Computed values

| crystal | space group | theory | result |
|---|---|---|---|
| SrCl2·2H2O | C2/c | r²SCAN+rVV10 | theoretical 1L band gap 5.41 eV |
| Sb₄O₅F₂ | #14 | DFT-HSE06 | theoretical 1L band gap 4.55 eV |
| MgCr₂F₁₂ | #2 | DFT-HSE06 | theoretical 1L band gap 2.89 eV |
| ZrP2O6F2 | P-3m1 | DFT-HSE06 | theoretical 1L band gap 6.09 eV |
| KNbH₂Cl₈ | #2 | DFT-HSE06 | theoretical 1L band gap 3.55 eV |
| Na₂SnBr₆ | #162 | r²SCAN+rVV10 | theoretical 1L band gap 2.78 eV; theoretical monolayer direct band gap 2.81 eV; theoretical monolayer band gap with spin-orbit coupling 2.70 eV |
| Mg₃(TeO₃)₂Cl₂ | #12 | DFT-HSE06 | theoretical 1L band gap 5.47 eV |
| Ca₂(O₂)Br₂ | #12 | DFT-HSE06 | theoretical 1L band gap 4.56 eV |
| AgInP₂Se₆ | #163 | DFT-HSE06 | theoretical 1L band gap 1.87 eV |
| NaPH₂Se₂ | #12 | r²SCAN+rVV10 | theoretical 1L band gap 3.20 eV; theoretical monolayer direct band gap 3.25 eV |
| BiF₄ | #139 | DFT-HSE06 | theoretical 1L band gap 2.32 eV |
| TiCl₃ | #12 | DFT-HSE06 | theoretical 1L band gap 2.70 eV |